CH3CH(CH3)OH adsorbed on Mo(110) precovered with 1.1 PhMe per nm², 1.75 nm² cell
functional: rev-vdW-DF2
remark: this method missed its lab check on clean surfaces
adsorption energy E$_{ads}$ (negative = bound): -0.91 eV